First-principles data

At the GFN1-xTB (tight binding) level, Al3 As1 Ga3 P5 (Pmm2, No. 25) (under uniaxial strain of -1% in the [100] direction) shows an E_strain of 0.632 meV/atom and a tension-positive uniaxial stress of -0.947 GPa.

At the PBE level, Br1 Hg1 P1 Sr1 (Pmm2, No. 25) (under uniaxial strain of +2% in the [001] direction, other dimensions fixed) (remark: without LO-TO splitting) shows an ω_max(Γ) of 330 cm-1.